| Compound | Method | Valence offset (film less substrate) [eV] | Conduction offset (film less substrate) [eV] | measured |
|---|---|---|---|---|
| MgS(100)/HfO2(010) [Pbca] heterojunction | r2SCAN+rVV10 with HSE06 band edges | 1.45 | -0.720 | - |
| BaF2(110)/Ag2SiO3(011) heterojunction | r2SCAN+rVV10 with HSE06 band edges | -3.45 | 3.36 | - |
| Mg2SiO4(100)/ScAlN2(100) [wurtzite (11-20)] heterojunction | r2SCAN+rVV10 with HSE06 band edges | -3.81 | -1.24 | - |
| P42/nmc ZrO2(100) on Pnma ScAlO3(001) | r2SCAN+rVV10 with HSE06 band edges | -0.338 | -1.18 | - |
| LiF(100)/trigonal La2O3(0001) heterojunction | r2SCAN+rVV10 with HSE06 band edges | -3.11 | 3.46 | - |
| WSe2(0001)/CaO(100) heterojunction | r2SCAN+rVV10 with HSE06 band edges | 0.302 | -3.59 | - |
| Fm-3m SrCl2(111) on Fm-3m PbS(111) | r2SCAN+rVV10 with HSE06 band edges | -3.91 | 2.30 | - |
| SrS(100)/RbH(100) heterojunction | r2SCAN+rVV10 with HSE06 band edges | 0.752 | 0.267 | - |
| BaSiF6(10-10)/Nb2O5(111) heterojunction | r2SCAN+rVV10 with HSE06 band edges | -2.80 | 3.41 | - |
| TiS2(0001)/MnPS3(001) heterojunction | r2SCAN+rVV10 with HSE06 band edges | 0.578 | -1.80 | - |
| monoclinic HfO2(10-1)/As2Se3(010) heterojunction | r2SCAN+rVV10 with HSE06 band edges | -2.33 | 1.37 | - |
| LiCl(100)/PbSe(110) heterojunction | r2SCAN+rVV10 with HSE06 band edges | -3.03 | 4.55 | - |
| LiBr(100)/Sr2TiO4(001) heterojunction | r2SCAN+rVV10 with HSE06 band edges | 1.08 | 3.68 | - |
| ZnO(10-10)/Si2N2O(110) heterojunction | r2SCAN+rVV10 with HSE06 band edges | 0.434 | -3.70 | - |
| cubic CdSe(110)/CuInO2(01-12) heterojunction | r2SCAN+rVV10 with HSE06 band edges | -0.0129 | -0.309 | - |
| Pnma SnS(100) on P63mc CdS(10-10) | r2SCAN+rVV10 with HSE06 band edges | 1.08 | 0.113 | the interface of SnS with CdS: valence band offset = 1.34 eV (SnS's edge is the higher, film, electrodeposited SnS on chemical bath CdS, XPS), conduction band offset = 0.49 eV (SnS's edge is the higher, film, chemical bath SnS; from valence offset and gaps, XPS) |